Simulation summary

The (010) surface of HfPdSi (Pnma) (5.8 Å film) was studied in GGA-PBE, where its E_vac − E_F equals 4.34 eV.
Within GGA-PBEsol, T′-La2CuO4 (100) (I4/mmm) (9.9 Å film) is found to have an E_vac − E_F of 4.33 eV.
Hf2TiC2O (110) (I4/mmm) (9.1 Å film) was studied in WC, where its E_vac − E_F equals 3.04 eV.
Within GGA-PBEsol, CoNiAl2 (110) (P4/mmm) (8.2 Å film) is found to have an E_vac − E_F of 4.73 eV.